Calculated properties

gas-phase ligand exchange MgCp2 + Al(CH3)3 → Mg(CH3)Cp + Al(CH3)2Cp by ωB97M-V on a saddle from the learned potential OrbMol-v2 (remark: not checked against measurements; DFT didn't confirm this saddle) => TS electronic energy relative to the isolated reactants (singlet surface, step 1 of 2) -18.9 kJ mol⁻¹
gas-phase abstraction MoCp2Cl2 + H → MoCp2Cl + HCl by ωB97M-V on a saddle from the learned potential OrbMol-v2 (remark: not checked against measurements; DFT didn't confirm this saddle) => doublet transition-state energy without ZPE, relative to the free reactants 28.7 kJ mol⁻¹
gas-phase reaction between RuCl4 and SiH2 yielding the insertion product Ru(SiH2Cl)Cl3 by ωB97M-V on a saddle from the learned potential OrbMol-v2 (remark: not checked against measurements; DFT didn't confirm this saddle; a ground state's spin is unsure) => TS electronic energy relative to the isolated reactants (singlet surface, step 1 of 2) -27.7 kJ mol⁻¹, TS electronic energy relative to the isolated reactants (singlet surface, step 2 of 2) -309.6 kJ mol⁻¹
gas-phase protolytic ligand exchange between PtF6 and CH3CH(CH3)OH forming Pt(CH3CH(CH3)O)F5 and HF by ωB97M-V on a saddle from the learned potential OrbMol-v2 (remark: not checked against measurements; DFT didn't confirm this saddle; strong spin-orbit coupling is left out) => electronic energy of the transition state for step 1 of 2 with respect to the separated reactants, triplet pathway -54.5 kJ mol⁻¹
the gas-phase ligand exchange RuCl4 + Zn(C2H5)2 → Ru(C2H5)Cl3 + Zn(C2H5)Cl by ωB97M-V on a saddle from the learned potential OrbMol-v2 (remark: not checked against measurements; DFT didn't confirm this saddle; a ground state's spin is unsure) => singlet transition-state energy without ZPE relative to the free reactants -22.7 kJ mol⁻¹
the gas-phase insertion ZrF4 + SiF2 → Zr(SiF3)F3 by PW6B95-D3(BJ) on a saddle from the learned potential OrbMol-v2 (remark: not checked against measurements; DFT didn't confirm this saddle) => TS electronic energy relative to the isolated reactants (singlet surface, step 2 of 2) -66.0 kJ mol⁻¹
RhCl(CO)2 + CH3SH → Rh(CH3S)(CO)2 + HCl (gas-phase protonolysis) by ωB97M-V on a saddle from the learned potential OrbMol-v2 (remark: not checked against measurements; DFT didn't confirm this saddle) => singlet transition-state energy without ZPE relative to the free reactants -20.1 kJ mol⁻¹
metathesis reaction Zr(C2H5)Cl3 + Zn(C2H5)2 → Zr(C2H5)2Cl2 + Zn(C2H5)Cl in the gas phase by PW6B95-D3(BJ) on a saddle from the learned potential OrbMol-v2 (remark: not checked against measurements; DFT didn't confirm this saddle) => singlet transition-state energy without ZPE relative to the free reactants -28.8 kJ mol⁻¹
gas-phase ligand exchange Ir(EtCp)(cod) + AlCl3 → Ir(cod)Cl + Al(EtCp)Cl2, cod: 1,5-cyclooctadiene by ωB97M-V on a saddle from the learned potential OrbMol-v2 (remark: not checked against measurements; DFT didn't confirm this saddle) => TS electronic energy relative to the isolated reactants (singlet surface, step 1 of 2) 19.0 kJ mol⁻¹
metathesis reaction SiCl(CH2CH3)(CH3)2 + Zn(C2H5)2 → SiCl(CH2CH3)2(CH3) + Zn(C2H5)(CH3) in the gas phase by PW6B95-D3(BJ) on a saddle from the learned potential OrbMol-v2 (remark: not checked against measurements; DFT didn't confirm this saddle) => singlet transition-state energy without ZPE relative to the free reactants 153.0 kJ mol⁻¹
the gas-phase abstraction Si(OCH3)4 + F → Si(OCH2)(OCH3)3 + HF by PW6B95-D3(BJ) on a saddle from the learned potential OrbMol-v2 (remark: not checked against measurements; DFT didn't confirm this saddle) => doublet transition-state energy without ZPE, relative to the free reactants -11.4 kJ mol⁻¹